Simulation summary

crystal; case; method; remark; result
Mg- and Ta-codoped o-HfO2 (Pca2₁), Mg at 6.25% and Ta at 12.5% of the cation sublattice; mechanically free, single Hf26Ta4Mg2O64 SQS, monodomain, long axis as 1, polarization as 3, sign of P taken from the fluorite reference; hybrid DFT (HSE06); not checked against measurements; "elastic constant C11 321 GPa; elastic constant C22 402 GPa; elastic constant C33 396 GPa; elastic constant C23 124 GPa; elastic constant C13 81 GPa; elastic constant C12 122 GPa"
wurtzite AlN with Gd on 16.7% of the cation sites; (0001) film at -3% biaxial strain, one quasi-random Al40Gd8N48 cell, single domain; DFT (LDA); not checked against measurements; "elastic constant C11 336 GPa; elastic constant C12 170 GPa; elastic constant C13 129 GPa; elastic constant C33 348 GPa; elastic constant C44 71 GPa"
polar orthorhombic (Pca21) ZrO2 with Sr on 6.25% of the cation sites and compensating vacancies on 3.12% of the O sites; (001) film at +2% biaxial strain, one quasi-random Zr30Sr2O62 cell, single domain, axis 1 the long one and 3 along the polarization as counted from fluorite; DFT (LDA); not checked against measurements; "elastic constant C11 286 GPa; elastic constant C22 328 GPa; elastic constant C33 313 GPa; elastic constant C23 104 GPa; elastic constant C13 96 GPa; elastic constant C12 98 GPa"
wurtzite AlN with Lu on 8.33% of the cation sites; (0001) film at -2% biaxial strain, one quasi-random Al44Lu4N48 cell, single domain; DFT (LDA); not checked against measurements; "elastic constant C11 388 GPa; elastic constant C12 169 GPa; elastic constant C13 128 GPa; elastic constant C33 371 GPa; elastic constant C44 96 GPa"